P2Se3 (diphosphorus triselenide) (space group P2_1/c, #14) by hybrid DFT (HSE06) -> calculated energy gap 2.48 eV